First-principles data

1. Si (Fd-3m), N on Si's site at the Frank partial of interstitial type, Burgers vector 1/3⟨111⟩, line along ⟨110⟩, fault plane (111), core structure: 5/7 ring, with every atom fourfold, one defect per 15.4 Å of line: r2SCAN (remark: this method missed its lab check) defect–dislocation binding energy for q = 0, positive for attraction 2.43 eV, defect–dislocation binding energy for q = +1, positive for attraction 2.35 eV
2. cubic GaAs (F-43m), substitutional S on the As site at the Ga-core undissociated 60° dislocation, Burgers vector 1/2⟨110⟩, line along ⟨110⟩, glide plane (111), core structure: glide set, with a 5/7 ring and a single period, one defect per 16.0 Å of line: r2SCAN (remark: this method missed its lab check in Si; includes the potential of a charged line, which depends on the cell) defect–dislocation binding energy for q = +1, positive for attraction 0.38 eV
3. hexagonal SiC (P63mc), Si vacancy at the C-core 90° basal Shockley partial, 4H polytype, Burgers vector 1/3⟨1-100⟩, line along ⟨11-20⟩, glide plane (0001), core structure: glide set, with the double-period reconstruction, one defect per 12.3 Å of line: r2SCAN (remark: this method missed its lab check in Si; a neighbour fills the vacancy at the core or in the bulk) binding energy to the dislocation (positive = attractive) at a Fermi level 0.48 eV above the VBM 2.38 eV, binding energy to the dislocation (positive = attractive) at a Fermi level 2.4 eV above the VBM 2.55 eV
4. cubic Ge (Fd-3m), Ge-site Co impurity at the 30-degree Shockley partial dislocation, Burgers vector 1/6⟨112⟩, line along ⟨110⟩, glide plane (111), core structure: glide set, with its core atoms paired along the line, one defect per 16.1 Å of line: dielectric-dependent r2SCAN hybrid on r2SCAN geometries (remark: the same calculation in r2SCAN missed its lab check in Si; an electronic state is unsure) defect–dislocation binding energy at midgap EF, q = -1 at the core and q = -2 in the bulk, positive for attraction 0.66 eV
5. cubic Rh (Fm-3m), palladium replacing rhodium at the 60-degree (1/2)⟨110⟩ dislocation, b = 1/2⟨110⟩, ξ ∥ ⟨110⟩, (111) glide plane, defect repeated periodically every 8.0 Å along the line: RPBE on PBEsol geometries (remark: the same calculation in r2SCAN missed its lab check in other metals) defect–dislocation binding energy, positive for attraction 0.22 eV
6. Ru (P63/mmc), interstitial Cl at the prismatic ⟨a⟩ edge dislocation, Burgers vector 1/3⟨11-20⟩, line along [0001], glide plane (1-100), one defect per 8.5 Å of line: RPBE on PBEsol geometries (remark: the same calculation in r2SCAN missed its lab check in other metals) defect–dislocation binding energy, positive for attraction 5.04 eV
7. hexagonal GaN (P63mc), Cr replacing Ga at an edge-type threading dislocation with an a-type Burgers vector, Burgers vector 1/3⟨11-20⟩, line along [0001], glide plane (1-100), core structure: 5/7 ring, one defect per 10.4 Å of line: r2SCAN (remark: this method missed its lab check in Si) dislocation binding energy (positive = attractive), EF at 51% of the gap above the VBM, charge 0 at the core and +1 in the bulk 0.88 eV, defect–dislocation binding energy for q = +1, positive for attraction 0.80 eV, defect–dislocation binding energy for q = 0, positive for attraction 1.49 eV
8. cubic W (Im-3m), Fe_W at the 1/2⟨111⟩ screw dislocation, b = 1/2⟨111⟩, ξ ∥ ⟨111⟩, defect repeated periodically every 8.2 Å along the line: RPBE on PBEsol geometries (remark: the same calculation in r2SCAN missed its lab check) defect–dislocation binding energy, positive for attraction 0.50 eV
9. cubic Mo (Im-3m), substitutional Au (Mo site) at the 1/2⟨111⟩ dislocation of edge character, b = 1/2⟨111⟩, ξ ∥ ⟨112⟩, (110) glide plane, defect repeated periodically every 7.7 Å along the line: r2SCAN on PBEsol geometries (remark: this method missed its lab check in other metals) defect–dislocation binding energy, positive for attraction 1.09 eV
10. Ir (Fm-3m), Pt on Ir's site at the 1/2⟨110⟩ 60° dislocation, Burgers vector 1/2⟨110⟩, line along ⟨110⟩, glide plane (111), one defect per 8.1 Å of line: r2SCAN on PBEsol geometries (remark: this method missed its lab check in other metals) defect–dislocation binding energy, positive for attraction 0.33 eV